Calculated properties

crystal & system & method & remark & dissociation energy at 0 K [eV] \\
\hline
gas-phase dissociation Ge(allyl)2⁻ (rearranged) → Ge(allyl) + allyl⁻ & - & ωB97M-V//ωB97X-D3(BJ) & not checked against measurements & 2.01 \\
the gas-phase dissociation BF3(NCMe)⁺ (in loosely held pieces) → BF2(NCMe) + F⁺ & NCMe: acetonitrile & ωB97M-V//ωB97X-D3(BJ) & not checked against measurements & 11.41 \\
the gas-phase dissociation ZrF2(NH2)⁺ → ZrF(NH2) + F⁺ & - & ωB97M-V//ωB97X-D3(BJ) & not checked against measurements; a ground state's spin is unsure & 17.43 \\
rearranged ReI5⁺ → ReI4 + I⁺ (gas phase) & - & ωB97M-V//ωB97X-D3(BJ) & not checked against measurements; far from the other functionals; includes a large, rough spin-orbit shift; a ground state's spin is unsure & 3.21 \\
gas-phase dissociation CF3CF2CH3⁻ (much stretched) → CF3CF2CH2⁻ (much stretched) + H & parent molecule: 1,1,1,2,2-pentafluoropropane & ωB97M-V//ωB97X-D3(BJ) & not checked against measurements; the ion is at best metastable & 1.82 \\
Br-atom loss from the weakly bound gas-phase complex CH2ClBr⁻ to give CH2Cl⁻ & - & ωB97M-V//ωB97X-D3(BJ) & not checked against measurements & 2.89 \\
the gas-phase dissociation GeFCl2⁺ → GeFCl + Cl⁺ & - & ωB97M-V//ωB97X-D3(BJ) & not checked against measurements & 5.84 \\
anion fragmentation (Mg(CF3)Cl⁻ → MgCl + CF3⁻, gas phase) & - & ωB97M-V//ωB97X-D3(BJ) & not checked against measurements & 2.18 \\
the gas-phase dissociation HfF2⁺ → HfF + F⁺ & - & ωB97M-V//ωB97X-D3(BJ) & not checked against measurements & 16.36 \\
gas-phase dissociation InCl2(NEtMe)⁻ → InCl2⁻ + NEtMe & - & ωB97M-V//ωB97X-D3(BJ) & not checked against measurements & 0.85 \\
the gas-phase dissociation GeMe2Br⁻ → GeMe2⁻ + Br & - & ωB97M-V//ωB97X-D3(BJ) & not checked against measurements & 4.12 \\
gas-phase dissociation ZnMe(NiPr2)⁺ → ZnMe + NiPr2⁺ (rearranged) & - & ωB97M-V//ωB97X-D3(BJ) & not checked against measurements & 1.16 \\
gas-phase dissociation GaMe(OMe)⁺ → Ga(OMe) + CH3⁺ & - & ωB97M-V//ωB97X-D3(BJ) & not checked against measurements & 4.03 \\
gas-phase dissociation GeMe2I⁺ → GeMeI + CH3⁺ & - & ωB97M-V//ωB97X-D3(BJ) & not checked against measurements & 4.69 \\
gas-phase dissociation AlMe2F⁺ → AlMe2⁺ + F & - & ωB97M-V//ωB97X-D3(BJ) & not checked against measurements & 3.35 \\
gas-phase dissociation (CF3)2C=CH2⁻ → CF3CCH2⁻ + CF3 & parent molecule: hexafluoroisobutene & ωB97M-V//ωB97X-D3(BJ) & not checked against measurements & 3.07 \\
reaction C3F6⁺(g) → CF3CCF2(g) + F⁺(g) & parent molecule: hexafluoropropene & ωB97M-V//ωB97X-D3(BJ) & not checked against measurements & 12.30 \\
gas-phase dissociation SiCl(OSiH3)⁺ → SiCl + SiH3O⁺ (rearranged) & - & ωB97M-V//ωB97X-D3(BJ) & not checked against measurements & 2.53 \\
rearranged Sn(O)H⁺ → SnO + H⁺ (gas phase) & - & ωB97M-V//ωB97X-D3(BJ) & not checked against measurements & 9.63 \\
unimolecular decomposition InO(OH)⁻ → OH + InO⁻ in vacuum & - & ωB97M-V//ωB97X-D3(BJ) & not checked against measurements & 2.39 \\
cleavage of free Co(CO)(NO)(OH2)⁺ into Co(CO)(NO) and H2O with the charge remaining on Co(CO)(NO) & - & ωB97M-V//ωB97X-D3(BJ) & not checked against measurements; unsure, as CCSD(T) disagrees; spin-contaminated & 1.36 \\
the gas-phase dissociation PdOBr⁺ → PdBr⁺ + O & - & ωB97M-V//ωB97X-D3(BJ) & not checked against measurements; unsure, as CCSD(T) disagrees; a ground state's spin is unsure; spin-contaminated & 1.53 \\
gas-phase dissociation CF3CH=CHF⁻ → CF3CCHF⁻ + H & parent molecule: (E)-1,3,3,3-tetrafluoropropene & ωB97M-V//ωB97X-D3(BJ) & not checked against measurements; the ion is at best metastable & 1.92 \\
the gas-phase dissociation Hf(NH2)4⁺ → Hf(NH2)3⁺ + NH2 & - & ωB97M-V//ωB97X-D3(BJ) & not checked against measurements & 2.08 \\